DFT results

AgBiAuTe3 (P21/m, monoclinic), 197Au Mössbauer parameters; r²SCAN+rVV10; ΔE_Q(Au): 3.32 mm/s; zz component of the Au electric-field-gradient tensor in its principal axis system: 27.4 ×10²¹ V/m²; Au-site field-gradient asymmetry parameter: 0.96